Computed values

At the r2SCAN+rVV10 level, the etch step (*N)SiF3 + HF(g) + H2O(g) → *NH + H2O(g) + SiF4(g) (HF breaking the last Si-N back bond, with H2O as the proton's relay; once the site has reacted with 2 HF; the site also has a dative bond) on β-Si3N4(0001) with a NH2 coverage of 6.0 nm⁻² and a NH coverage of 6.0 nm⁻² (lateral cell area of 1.50 nm²) (remark: not checked against measurements; a proton is already shared or passed in the adsorbed state; the reference surface relaxed to a lower form) shows a ΔEco-ads of the two molecules prior to reaction (negative means binding) of -1.58 eV.
At the HSE06-D3(BJ)//r2SCAN+rVV10 with a ωB97M-V cluster correction level, the etch step (*O)3SiF + HCl(g) + H2O(g) → (*O)2SiClF + *OH + H2O(g) (HCl breaking the Si-O back bond, with H2O as the proton's relay) on α-cristobalite SiO2(101) surface with 4.9 single silanols/nm² (periodic slab with a lateral area of 1.63 nm²) (remark: not checked against measurements; a proton is already shared or passed in the adsorbed state) shows a pre-reaction coadsorption energy of the two molecules (negative values indicate binding) of -1.27 eV.